Calculated properties

[r2SCAN on r2SCAN+rVV10 geometries] Ca_Zn at the 180° domain wall parallel to (21-30) in hexagonal wurtzite ZnO, IDB*, kink density 1 per 2.5 cells, wall displacement via kink migration, charge 0, wall coverage one defect per 89 Å² (remark: not checked against measurements): domain-wall step barrier through the defect, easier direction = 0.367 eV, energy barrier for the DW to step through the point defect, hard direction of motion = 0.373 eV, overall energy barrier for the domain wall to pass the defect, easier direction = 0.601 eV, maximum cumulative energy rise as the domain wall passes the defect, harder direction = 0.644 eV, activation energy for motion of an equal area of pristine domain wall = 0.486 eV
[r2SCAN+rVV10] hydroxylated anatase TiO2(001), with 4.7 terminal OH per nm², surface O atom (bonded to H and Ti, and to Ti of the adsorbate; donating an H bond to O; 0.3 Å below the adsorbate-free surface's top heavy atom) beside the adsorbed product of the step O-TiF3* + H2O → O-TiF2(OH)* + HF (earlier: TiF4 binds at O-H and loses F as HF), coverage 0.78 per nm² (remark: the real surface's full reconstruction is left out; the product may have lower forms): bond length d(O-H) = 0.99 Å, bond length d(O-Ti) = 1.95 Å, O–Ti(ads) bond length = 2.00 Å, donated H-bond length (H···O) = 1.62 Å
[rev-vdW-DF2//r2SCAN+rVV10] initially clean β-Si3N4(10-10) with 1.5 N/nm² replaced by Br (3 Br per N), 1.32 nm² slab cell (remark: a rebuilt layer, which a real surface needn't reach): vacuum-level shift ΔE_vac from the unmodified surface, with the slab-interior potential as reference = -0.16 eV
[r2SCAN meta-GGA] S on Si sites at the (211) twin boundary in C11b WSi2, Si substitutional site, 1.2 Å off the boundary plane, 1 solute/0.85 nm² (remark: not checked against measurements): ΔE_seg from a substitutional site in bulk WSi2 (negative = attractive) = -1.31 eV
[HISS + one-dimensional multiphonon theory with HSE06 coupling] cubic yttria (Ia-3), Zr_Y defect, Y site, CN = 6 (O), d_avg = 2.28 Å, M = 1 μB (q = 0), 0 μB (q = -1), metastable at q = -1 (remark: a lower electronic state was found; such values missed their lab check badly, and real capture can be far faster): electron-capture cross section of the 0 charge state at 300 K, direct multiphonon process = 1.6e-17 cm²
[PBEsol ΔSCF on r2SCAN+rVV10 geometries] ZrO2(-111) (monoclinic, clean surface), Cl atom (bonded to Al, and to Zr of the surface; one of 2 alike) of intact adsorbed AlCl3, 0.75 nm⁻² coverage (remark: not checked against measurements; at best metastable, as a reacted form is lower): Cl 2p3/2 core-level shift (CLS) from the line of Cl bound to Al in gas-phase AlCl3 = -2.08 eV
[HSE06 on r2SCAN+rVV10 geometries] P21/c monoclinic phase of Hf0.75Zr0.25O2 with Ti dopants occupying 6.25% of cation sites, cell and ions relaxed to zero stress, single Hf23Zr7Ti2O64 SQS cell (remark: not checked against measurements): energy relative to the polar orthorhombic Pca2_1 phase = -71.9 meV per formula unit
[LAK on r2SCAN geometries] amorphous In-Ga oxide (In:Ga = 2:1), O atom (bonded to 1 In and 2 Ga; 1.79 Å from the defect) at interstitial H (charge +1; as a hydroxyl; nearest metals In at 2.4 Å, In at 2.4 Å, In at 2.7 Å, Ga at 2.7 Å and Ga at 2.9 Å) (remark: such values missed their lab check; a learned potential made the glass): ¹⁷O C_Q = 3.73 MHz
[RPBE ΔSCF on r2SCAN+rVV10 geometries] clean Ir(111), surface Ir atom (bonded to 9 Ir, and to C of the adsorbate; 0.1 Å above the adsorbate-free surface's top heavy atom; one of 2 alike) beside the adsorbed product of the step Et* → CH2=CH2* + H* (earlier: Et is adsorbed alone), 0.98 nm⁻² coverage (remark: the product may have lower forms): BE(Ir 4f7/2) relative to the Fermi edge with single-line experimental calibration = 60.45 eV, EB(Ir 4f7/2) − EB(substrate Ir 4f7/2) = -0.36 eV
[PBE0-D3(BJ)/SMD//B3LYP-D4] splitting of the SiH-Si bond by HF2⁻ beneath the dimer of a water-solvated nine-atom Si(100) cage with dangling bonds saturated by hydrogen, associative pathway, 3 additional explicit waters, etchant concentration 1 mol/L (remark: this method missed its lab check): ΔG‡(25 °C, largest rise from reactants or any earlier minimum) = 113.0 kJ mol⁻¹, common logarithm of the transition-state theory (TST) rate per bond per second in 1 molar etchant at 25 °C = -7.0
[r2SCAN with HSE06 band edges] α-quartz GeO2 (P3121), Sc on Ge's site (remark: a further charge may be stable; this method missed its lab check): max. stable charge state q = 3 e, lowest charge state that is stable = -1 e
[RPBE on r2SCAN geometries] trimolybdenum silicide (Pm-3n), Rh_Si defect (remark: not checked against measurements): dissolution energy of Rh with elemental bulk Rh and Si as reference states = 1.19 eV
[RPBE//r2SCAN+rVV10] clean GaAs(001)-c(4×4)α, reaction H2S(g) → SH* + H* (dissociative adsorption; SH goes to the Ga atom and H to the As atom) at the two atoms of one dimer (bare Ga and bare As), the dimer is the middle one of its block, 1.28 nm² cell (remark: not checked against measurements): energy of adsorption before reaction, with negative values for bound states = -0.20 eV, reaction energy ΔE, separated reactants → product = -0.27 eV
[ωB97M-V//ωB97X-D3(BJ)] gaseous W(vtms)(CO)4, name: tetracarbonyl(vinyltrimethylsilane)tungsten (remark: not checked against measurements): vertical ionization potential = 7.29 eV, adiabatic ionization potential with rearrangement of the cation = 7.01 eV, vertical electron affinity = 0.35 eV, AEA with rearrangement upon electron attachment = 1.50 eV, vertical photodetachment energy of the anion in its rearranged form = 2.30 eV
[rev-vdW-DF2] CH3 adsorbed on Ru(0001) precovered with 2.9 CH2CHCH2 per nm², 1.02 nm² cell: shortest C–Ru bond length between adsorbate and surface = 2.27 Å, intra-adsorbate C–H bond length = 1.12 Å
[DD-PBE0 on r2SCAN geometries] palladium interstitial in amorphous InGaZnO4, charge: +2, configurational average over supercells (remark: not checked against measurements; a learned potential made the glass; a saddle is unconfirmed; a lower path may be missing): ΔE‡ for 10 Å migration from the lowest-energy site = 3.03 eV
[LAK on r2SCAN geometries] silicon-doped α-Ga2O3, R-3c, with Si substituting for 1.56% of the Ga atoms (6.5×10²⁰ /cm³), periodic charge-neutral doping, pristine r2SCAN lattice constants, SOC not included (remark: not checked against measurements): dopant-induced VB edge shift (host-core reference) = -0.008 eV, spectral weight PKm(k) of the valence band edge state = 97 %, projection of the VBM state onto Si = 0.0 %, shift of the conduction band minimum on doping, referenced to the host atomic cores = -0.041 eV, remaining spectral weight at the bottom of the conduction band = 100 %, CBM weight on Si = 0.6 %
[optB88-vdW//rev-vdW-DF2] the reaction SiH3CH3* → SiH2CH3* + H* on Si-terminated NbSi2(10-12) precovered with 7.8 CH3O per nm², 1.53 nm² cell (remark: the same calculation in rev-vdW-DF2 missed its lab check on clean surfaces' barriers; the surface itself rearranges; an adsorbed state may be short-lived; the layer rearranges into a higher form than its reference, and a lower one may exist; the barrier may be far too high, as the top wasn't joined to the reactant; no saddle, as the path falls straight to the products): barrier along the proposed path, relative to the adsorbed reactant = 1.30 eV, energy at the proposed path's maximum minus that of the non-interacting adsorbed products = 0.60 eV
[r2SCAN+rVV10] zinc blende Al0.75Sc0.25N with Zn on 4.17% of the cation sites and Hf on 4.17% of the cation sites, stress-free, one quasi-random Al32Sc12Hf2Zn2N48 cell: average Bader charge of Al = 2.48 e, average Bader charge of Sc = 1.86 e, average Bader charge of Zn = 1.05 e, average Bader charge of Hf = 2.30 e, average Bader charge of N = -2.26 e
[DD-PBE0 on HSE06 geometries] hexagonal lanthana, Co_La defect, charge +1, spin 5/2, about C3v symmetry, nucleus: O with 1 Co at 1.79 Å and 3 La at 2.62 to 2.70 Å, 1.79 Å from the atom with the most spin, mean of 3 alike: isotropic ¹⁷O HFCC = -13.4 MHz, anisotropic part b of the ¹⁷O hyperfine interaction (A∥ = a_iso + 2b) = 2.28 MHz, electric quadrupole interaction constant eQV_zz/h of O-17 = 2.20 MHz, Voronoi spin population of the atom = 0.451 electrons
[PBEsol on HSE06 geometries] Al2O3 on As-terminated GaAs(001), As dangling bond (backed by two Ga and one As) (charge -1; 1.2 Å into the GaAs from the interface; nearest its centre are As at 0.0 Å, Ga at 2.5 Å and As at 2.5 Å) in a stack (remark: atoms' shifts narrowly missed their lab check; one small model of the interface): initial-state ΔBE(O 1s) due to the defect (avg. of 2 atoms, higher ΔBE of 2 site types 3.3 Å from defect center) = -0.34 eV, initial-state Al 2p binding energy shift due to the defect, for a single atom 3.3 Å from the defect centre = -0.27 eV, initial-state O 1s binding energy shift due to the defect, for a single atom 3.4 Å from the defect centre = -0.44 eV, initial-state Al 2p binding energy shift due to the defect, for a single atom 3.5 Å from the defect centre = -0.38 eV, defect-induced initial-state As 3d binding-energy shift averaged over 2 atoms 3.8 Å from the defect center = -0.26 eV, initial-state Al 2p binding energy shift due to the defect, for a single atom 4.0 Å from the defect centre = -0.29 eV
[r2SCAN+rVV10] HfAl2O5 (amorphous), reaction Hf-O + NH3 → Hf-NH2 + H-O of one molecule with one Hf-O bond, after reaction, site: 1.96 Å Hf–O bond selected for low product energy, Hf coordinated by 6 O, leaving O by 2 Hf, angle to the bond 139° (remark: a learned potential made the glass; other bonds change too): QTAIM charge of the attacked Hf center = 2.63 e, QTAIM charge of the leaving O atom = -1.50 e, AIM charge on the nitrogen atom from the reactant molecule = -1.46 e, net Bader charge on the transferring H = 0.64 e
[BEEF-vdW on rev-vdW-DF2 geometries] adsorbate-free β-phase Ga2O3(010), ordered monolayer of the alcohol C8H18O (R-OH → RO* + H*, R = octyl, H* on a surface anion) (remark: not checked against measurements; the uncoated surface has a lower, rebuilt form; a small difference, which magnifies errors; at one density or more, includes a rearrangement of the surface): differential reaction energy per molecule from 1.46 to 2.91 molecules/nm² (negative = favorable) = -1.5 eV, differential reaction energy per molecule from 2.91 to 4.37 molecules/nm² (negative = favorable) = -1.5 eV
[ωB97M-V//ωB97X-D3(BJ)] gas-phase dissociative ionization e⁻ + Si(OMe)3(acac) → Si(OMe)3 + acac⁺ (rearranged) + 2 e⁻, acac: acetylacetonato (remark: not checked against measurements): thermochemical threshold at 0 K = 12.78 eV